{"compound": "(0001)-oriented wurtzite-phase ZnO, surface-hydroxylated to 5.6 bridging OH groups/nm²", "system": "surface Zn atom (bonded to H and 3 O; 1.4 Å below the adsorbate-free surface's top heavy atom) beside reacted B2H6 (rearranged), coverage 0.92 per nm²", "method": "r2SCAN ΔSCF on r2SCAN+rVV10 geometries", "remark": "its lab check passed, but had no case like this; the slab has an unscreened polarization field; other products may be lower", "final-state (screening) part of the Zn 2p3/2 shift (relative to the substrate's own line) [eV]": -0.09}